When a sulfur substitutional on selenium (SSe) (5-fold site) in La4MnOSe6 (P6_3mc) (1 out of 12) is calculated with DFT (PBEsol), the lattice constant a is 9.649 Å, the c-axis lattice parameter is 6.993 Å, the mean dopant-site bond length (CN = 5) is 2.818 Å and the volumetric strain based on volume per atom is -0.791 %.
When Ru2CoAgAl4 (R-3m) is calculated with DFT (r2SCAN), the lattice constant a is 4.216 Å and the c-axis lattice parameter is 20.71 Å.
When CdZn5Se3Te3 (Cm) is calculated with DFT (r2SCAN), the lattice constant a is 15.71 Å, the lattice parameter b is 4.216 Å and the c-axis lattice parameter is 9.994 Å.
We ran DFT (r2SCAN) on a sheet of GeTe and found that its lattice constant a is 3.921 Å and its geometric thickness (center to center of the outermost atoms) is 1.539 Å.
We ran DFT (r2SCAN) on a hafnium substitutional on zirconium (HfZr) in Zr2SnSiTe2 (P-4m2) (1 out of 8) and found that its lattice constant a is 3.940 Å, its c-axis lattice parameter is 8.795 Å, its mean dopant-site bond length (CN = 9) is 3.000 Å and its volumetric strain based on volume per atom is -0.330 %.
We ran DFT (r2SCAN) on Nb4AsP3 (Pmm2) and found that its lattice constant a is 3.357 Å, its lattice parameter b is 6.731 Å and its c-axis lattice parameter is 11.57 Å.
When W substituting for Ru in Ba3ZrRu2O9 (P63/mmc) (1 in 4) is calculated with DFT (r2SCAN), the lattice constant a is 5.824 Å, the c-axis lattice parameter is 14.30 Å, the mean dopant-site bond length (CN = 6) is 1.954 Å and the volumetric strain based on volume per atom is 0.945 %.
We ran hybrid DFT (HSE06) on Ga substituting for Al in AlF3 (Pm-3m) (1 in 16) and found that its lattice constant a is 3.612 Å, its mean dopant-site bond length (CN = 6) is 1.864 Å and its volumetric strain based on volume per atom is 0.939 %.
We ran DFT (r2SCAN) on a gallium substitutional on magnesium (GaMg) (site 1 of 2) in Mg2SiO4 (P-3m1) (1 out of 12) and found that its lattice constant a is 5.991 Å, its c-axis lattice parameter is 4.777 Å, its mean dopant-site bond length (CN = 6) is 2.292 Å and its volumetric strain based on volume per atom is 1.761 %.
When a phosphorus substitutional on nitrogen (PN) (site 5 of 8) in YSc4In3N8 (Pm) (1 out of 16) is calculated with DFT (r2SCAN), the lattice constant a is 5.736 Å, the lattice parameter b is 3.310 Å, the c-axis lattice parameter is 10.92 Å, the mean dopant-site bond length (CN = 6) is 2.475 Å and the volumetric strain based on volume per atom is 4.110 %.
We ran DFT (r2SCAN) on an aluminum substitutional on nickel (AlNi) in ZrNiSi2 (Cmcm) (1 out of 8) and found that its lattice constant a is 3.666 Å, its lattice parameter b is 16.55 Å, its c-axis lattice parameter is 3.905 Å, its mean dopant-site bond length (CN = 5) is 2.449 Å and its volumetric strain based on volume per atom is 1.952 %.
When Ti substituting for Nb in δ′-NbN (P63/mmc) (1 in 18) is calculated with DFT (r2SCAN), the lattice constant a is 2.968 Å, the c-axis lattice parameter is 5.552 Å, the mean dopant-site bond length (CN = 6) is 2.196 Å and the volumetric strain based on volume per atom is -0.606 %.
We ran DFT (PBEsol) on RuCo2Ni3Al6 (P2/m) and found that its lattice constant a is 6.316 Å, its lattice parameter b is 2.938 Å, its c-axis lattice parameter is 8.035 Å, its density ρ is 6.500 g/cm^3, its mean nearest-neighbour distance is 2.465 Å and its conventional unit cell angle β is 107.4 degrees.
We ran DFT (r2SCAN) on B33 HfPt (Cmcm) and found that its lattice constant a is 3.389 Å, its lattice parameter b is 10.31 Å and its c-axis lattice parameter is 4.272 Å.
When AgInSe2 (P3m1) is calculated with DFT (r2SCAN), the lattice constant a is 4.317 Å and the c-axis lattice parameter is 7.034 Å.
When Hf2Rh2In (P4/mbm) is calculated with DFT (r2SCAN), the lattice constant a is 7.581 Å, the c-axis lattice parameter is 3.193 Å, the density ρ is 12.26 g/cm^3, the mean nearest-neighbour distance is 2.763 Å and the closest atom–atom distance is 2.714 Å.